DFT results

Q: What does PW6B95-D3(BJ)//ωB97X-D3(BJ) give for the gas-phase reaction WCl5 + cyclo[OSiH2OSiH2OSiH2] → W(OSiH2OSiH2OSiH2Cl)Cl4 (second reactant: a molecular model of a siloxane ring of three Si; surface modeled: silica) (remark: not checked against measurements; strong spin-orbit coupling is left out)?
A: The enthalpic barrier at 298 K from infinitely separated reactants along the doublet reaction path is 26.2 kJ mol⁻¹.

Task: estimate the CCSD(T)//PBE0-D3(BJ) result for the gas-phase reaction WCp2H2 + HF → WCpH2F + CpH (remark: not checked against measurements; the barrier from the reactants' complex may be much higher).
Answer: one-step activation enthalpy at 298 K relative to the separated reactants 160.5 kJ mol⁻¹

Task: estimate the r2SCAN-D4//ωB97X-D3(BJ) result for the homogeneous gas reaction in which RhCl(PF₃)₂ oxidatively adds NH₃ to afford RhH(NH₂)Cl(PF₃)₂ (remark: the same calculation in ωB97M-V missed its lab check on activation energies).
Answer: enthalpy barrier at 298 K with respect to the free reactants on the singlet potential energy surface 22.1 kJ mol⁻¹

Task: estimate the CCSD(T)//PBE0-D3(BJ) result for the gas-phase reaction Al(N(CH3)2)2(Me-amd) → AlH(N(CH3)2)(Me-amd) + CH3NCH2 (Me-amd: N,N'-dimethylacetamidinate) (remark: the same calculation in ωB97M-V missed its lab check on main-group barriers).
Answer: activation enthalpy ΔH‡ at 298 K, one step 213.2 kJ mol⁻¹